DFT results

PBEsol predicts that RaMg2TeS2 (space group Immm) has a heat of formation of -1.44 eV atom⁻¹.
r2SCAN predicts that orthorhombic Cu2CdVS2Se2 (space group Fmm2, No. 42) has a heat of formation of -0.62 eV atom⁻¹.
PET-MAD-S 1.6 (machine-learned potential) gives monoclinic VW2N3 (space group Cm, No. 8) a heat of formation of -0.64 eV atom⁻¹.
PBEsol predicts that Pb2CuS3 (space group Immm) has a heat of formation of -0.36 eV atom⁻¹.
r2SCAN gives Lu2CN2O2 (space group P63/mmc) a heat of formation of -2.39 eV atom⁻¹.
PBEsol+D3(BJ) predicts that trigonal CaAg2S2 (space group P-3m1, No. 164) has a heat of formation of -1.05 eV atom⁻¹.
rev-vdW-DF2 gives rhombohedral SnPb3S8 (space group R-3, No. 148) (remark: doubtful: it includes the strain energy of another functional's geometry) a heat of formation of -0.40 eV atom⁻¹.
r2SCAN gives rhombohedral Ti4WV3C4 (space group R3m, No. 160) a heat of formation of -0.56 eV atom⁻¹.
HSE06 gives V4Au (space group I4/m) a heat of formation of -0.07 eV atom⁻¹.
SCAN+rVV10 gives trigonal ZrTaAlC (space group P-3m1, No. 164) a heat of formation of -0.63 eV atom⁻¹.
HSE06 gives tetragonal SrPbSe2 (space group P4/mmm, No. 123) a heat of formation of -1.45 eV atom⁻¹.
HSE06 gives orthorhombic TaNiB (space group Cmcm, No. 63) (remark: doubtful: it includes the strain energy of another functional's geometry) a heat of formation of -0.67 eV atom⁻¹.
SOGGA gives VCo3Ga2 (space group P4/mmm) a heat of formation of -0.32 eV atom⁻¹.
r2SCAN predicts that orthorhombic NiZnAl (space group Pmmm, No. 47) has a heat of formation of -0.33 eV atom⁻¹.
LDA gives tetragonal CaCo2SiSb (space group I4mm, No. 107) (remark: doubtful: it includes the strain energy of another functional's geometry) a heat of formation of -0.57 eV atom⁻¹.
PBEsol gives tetragonal YCr2GeSi (space group I4mm, No. 107) (remark: not the ground state) a heat of formation of -0.40 eV atom⁻¹.
LDA predicts that trigonal SrAl2C2 (space group P-3m1, No. 164) has a heat of formation of -0.16 eV atom⁻¹.
PET-OMat-S (machine-learned potential) predicts that Cd6MgTe7 (space group R3m) has a heat of formation of -0.52 eV atom⁻¹.
HSE06 predicts that cubic AgCu (space group Pm-3m, No. 221) has a heat of formation of 0.09 eV atom⁻¹.
SevenNet-l3i5 (machine-learned potential) predicts that Cd5ZnO6 (space group P-4m2) has a heat of formation of -1.02 eV atom⁻¹.
rev-vdW-DF2 predicts that trigonal La3C2 (space group P-3m1, No. 164) has a heat of formation of -0.13 eV atom⁻¹.
LDA predicts that rhombohedral Sb2Se2Te (space group R-3m, No. 166) has a heat of formation of -0.18 eV atom⁻¹.
PET-OMat-S (machine-learned potential) gives chalcopyrite BeGeN2 a heat of formation of -0.68 eV atom⁻¹.
r²SCAN+D4 gives orthorhombic Rb2K3NaO2Te (space group Pmm2, No. 25) (remark: doubtful: it includes the strain energy of another functional's geometry) a heat of formation of -1.16 eV atom⁻¹.
r2SCAN predicts that trigonal Sr2MnI6 (space group P-31m, No. 162) (remark: doubtful: it includes the strain energy of another functional's geometry) has a heat of formation of -1.71 eV atom⁻¹.
LDA gives trigonal Cd2Zn2SSe3 (space group P3m1, No. 156) (remark: doubtful: it includes the strain energy of another functional's geometry) a heat of formation of -0.60 eV atom⁻¹.
HSE06 predicts that tetragonal NaVNiAs2 (space group I-4m2, No. 119) (remark: doubtful: it includes the strain energy of another functional's geometry) has a heat of formation of -0.48 eV atom⁻¹.
r2SCAN gives orthorhombic CdGePBi (space group I212121, No. 24) a heat of formation of 0.05 eV atom⁻¹.
HSE06 gives tetragonal Zr4ZnSn (space group I422, No. 97) (remark: doubtful: it includes the strain energy of another functional's geometry) a heat of formation of -0.34 eV atom⁻¹.
r2SCAN gives rhombohedral In2Al2AsP3 (space group R3m, No. 160) a heat of formation of -0.51 eV atom⁻¹.
WC predicts that orthorhombic NbPd2 (space group Immm, No. 71) has a heat of formation of -0.46 eV atom⁻¹.
PBEsol gives Hf3TiAl2C2 (space group P3m1) a heat of formation of -0.72 eV atom⁻¹.